Calculated properties

With r²SCAN+rVV10, we obtain for the reaction O-Hf(C5H5)(NMe2)2* + H2O → O-Hf(C5H5)(NMe2)(OH)* + HNMe2 (co-reactant's ligand exchange; following O-H* + HfCp(NMe2)3 → O-Hf(C5H5)(NMe2)2* + HNMe2; the grafted Hf is bonded to one O of the surface) on α-cristobalite SiO₂(101) with single silanols (one OH per surface Si) at 4.9 per nm² (1.63 nm² supercell) a zero-point correction to the adsorption energy before reaction of 0.11 eV and a zero-point correction to the reaction energy (from the separated reactants to the separated products) of 0.08 eV.
Calculations on the reaction AlCl3(g) → AlCl2* + Cl* (dissociative adsorption; AlCl2 goes to the C atom and Cl to the Si atom) at an atom of a step's edge and the lower terrace's nearest (bare Si and bare C) on otherwise hydrogen-terminated 4H-SiC(000-1) surface with steps one bilayer high (2.62 nm² supercell) with r²SCAN+rVV10 yield a zero-point correction to the adsorption energy before reaction of 0.06 eV.
With r²SCAN+rVV10, we obtain for the etch step (*Si)2(*SiCl)GeCl + Cl(g) → Ge-Cl-Si, with the radical bridging the two atoms whose bond has parted (Cl• breaking the Ge-Si dimer bond, from the Ge side; Ge in place of the reacting Si atom) on dimer-reconstructed Si(100)-(2×1) surface with each dimer atom capped by one Cl (1.18 nm² supercell) (remark: without the halogen atom's spin-orbit coupling) a zero-point correction to the adsorption energy before reaction of 0.01 eV.
Calculations on the reaction O-SiMe3* + H2O → O-H* + SiMe3(OH) (inhibitor's displacement; following O-H* + SiMe3(NMe2) → O-SiMe3* + HNMe2; the grafted Si is bonded to one O of the surface) on α-Al₂O₃(0001), hydroxylated, 15.3 bridging OH groups/nm² (1.37 nm² supercell) with r²SCAN+rVV10 yield a zero-point correction to the adsorption energy before reaction of 0.10 eV.
With r²SCAN+rVV10, we obtain for the etch step *Ga + *NH2 + HF(g) → *Ga-F + NH3(g) (HF turning NH2 into NH3) on GaN(10-10), with one NH2 on each top Ga and one H on each top N (0.99 nm² cell) a zero-point correction to the adsorption energy before reaction of 0.05 eV and a zero-point correction to the reaction energy (from the separated reactants to the separated products) of 0.03 eV.
Calculations on the etch step HF(g) → F (on 1 In) + H (on 1 O) (HF splitting its H-F bond, starting over In and O) on hydroxylated bixbyite In2O3(111), with 3.4 bridging OH per nm² (cell area 1.78 nm²) with r²SCAN+rVV10 yield a zero-point correction to the adsorption energy before reaction of 0.03 eV and a zero-point correction to the reaction energy (from the separated reactants to the product) of 0.11 eV.
With r²SCAN+rVV10, we obtain for the reaction Ta(NMe2)5 → Ta(NMe2)4* + NMe2* (dissociative adsorption) on clean Ir(111) (1.02 nm² supercell) a zero-point correction to the adsorption energy before reaction of -0.01 eV and a zero-point correction to the reaction energy (from the separated reactants to the product) of -0.04 eV.
With r²SCAN+rVV10, we obtain for the reaction O-H* + TiCl4 → O-TiCl3* + HCl (first ligand exchange) on β-phase Ga₂O₃(010) surface after hydroxylation, with areal densities of 5.8 nm⁻² for terminal OH and 5.8 nm⁻² for bridging OH (1.37 nm² supercell) a zero-point correction to the adsorption energy before reaction of 0.02 eV.
With r²SCAN+rVV10, we obtain for the reaction O-H* + AlCl3 → O-AlCl2* + HCl (first ligand exchange) on hydroxylated wurtzite ZnO(0001) surface with a bridging OH density of 5.6 nm⁻² (1.08 nm² supercell) (remark: a more strongly bound state lies off this path; the polar slab has an unscreened field) a zero-point correction to the adsorption energy before reaction of 0.10 eV.
Calculations on the reaction MoO2Cl2 → MoO2Cl* + Cl* (dissociative adsorption) on bare monoclinic ZrO2(-111) (1.33 nm² cell) with r²SCAN+rVV10 yield a zero-point correction to the adsorption energy before reaction of 0.05 eV and a zero-point correction to the reaction energy (from the separated reactants to the product) of 0.05 eV.
Calculations on the ligand transfer O* + CCl4 → O-CCl3* + Cl*, which hands Cl to a top Hf atom (originally bonded to 6 O) on unmodified (-111) face of monoclinic-phase HfO₂ (1.31 nm² supercell) with r²SCAN+rVV10 yield a zero-point correction to the adsorption energy before reaction of 0.03 eV.
Calculations on the reaction B2H6(g) → BH3* + BH3(g) (dissociative adsorption) at the two atoms of one dimer (bare Ge and bare Ge) on otherwise H-covered Ge(001)-2×1, strained by −3.0% in its plane (2.41 nm² cell) with r²SCAN+rVV10 yield a zero-point correction to the adsorption energy before reaction of 0.02 eV and a zero-point correction to the reaction energy (from the separated reactants to the separated products) of -0.19 eV.